Simulation summary

Al4InGaP4As2 [Cm, No. 8] was studied in SCAN, where its reciprocal of the direction-averaged inverse hole effective mass equals 0.281 m_0.